Simulation summary

formula & symmetry & method & incompressibility [GPa] \\
\hline
monoclinic C20H28F2O4 & P21/c & r2SCAN+D3(BJ) & 11 \\
rhombohedral KInI3 & R-3 & N12 & 11 \\